Computed values

DFT (PBEsol) gives ordered Rb<sub>0.6</sub>Na<sub>0.4</sub>I (space group Immm, No. 71) a computed electronic band gap of 3.31 eV.